Task: estimate the r2SCAN+rVV10 result for Ti10ON (#2).
Answer: calculated electronic band gap 0.00 eV